First-principles data

PBE predicts that Rb2PdC2 (P-3m1) has an enthalpy of formation of 0.03 eV per atom.
r2SCAN gives KTlO2 (R-3m) an enthalpy of formation of -1.18 eV per atom.
PBE gives LiSrAs (P4/nmm) an enthalpy of formation of -1.03 eV per atom.
r2SCAN+U gives Na2NiIO6 (P2_1/c) an enthalpy of formation of -1.02 eV per atom.
PBE predicts that Ca9Ni (P-3m1) has an enthalpy of formation of 0.01 eV per atom.
r2SCAN+U predicts that beta-manganese dioxide (P4_2/mnm) has an enthalpy of formation of -1.84 eV per atom. When it is measured, the formation enthalpy is -520.9 kJ/mol (pyrolusite, 298 K).
r2SCAN+U gives Sr4MnO5 (R-3m) an enthalpy of formation of -2.77 eV per atom.
r2SCAN gives K2Mn4S5 (C2/m) an enthalpy of formation of -1.14 eV per atom.
r2SCAN predicts that VGa (P4/mmm) (non-spin-polarized) has an enthalpy of formation of -0.26 eV per atom.
r2SCAN+rVV10 gives RbLaS2 (R-3m) an enthalpy of formation of -2.19 eV per atom.
PBE gives Rb3Tl3Cr2Se6 (P-62m) an enthalpy of formation of -0.67 eV per atom.
r2SCAN predicts that La2RhIr3Si4 (Ibam) has an enthalpy of formation of -1.13 eV per atom.
r2SCAN predicts that KBH4S4 (Cc) has an enthalpy of formation of -0.52 eV per atom.
r2SCAN+U predicts that FeSi2O5(OH) (P-1) has an enthalpy of formation of -2.45 eV per atom.
HSEsol predicts that Sr2CdP2 (Cmc2_1) has an enthalpy of formation of -1.03 eV per atom.
r2SCAN predicts that LiLaGdSbTe2 (Cmcm) has an enthalpy of formation of -1.46 eV per atom.
HSE06 predicts that BeAlBO4 (R3) has an enthalpy of formation of -2.83 eV per atom.
r2SCAN+D4 gives (SBrF2)(BF4) (Cm) an enthalpy of formation of -2.08 eV per atom.
r2SCAN predicts that Pd3B (Pnma) has an enthalpy of formation of -0.27 eV per atom.
r2SCAN gives LiZr2Cu4 (R-3m) an enthalpy of formation of -0.08 eV per atom.
r2SCAN gives Cs4Na2Tl2Pb7 (P1) an enthalpy of formation of -0.30 eV per atom.
r2SCAN gives La2SeS2 (I-42d) an enthalpy of formation of -2.44 eV per atom.
r2SCAN+rVV10 gives YbBi2Te4 (R-3m) an enthalpy of formation of -0.70 eV per atom.
r2SCAN gives Cs2Te (cesium telluride) (P-62m) an enthalpy of formation of -1.24 eV per atom. Measurements on Cs2Te (Pnma) find a formation enthalpy of -361.42 kJ/mol (solution calorimetry).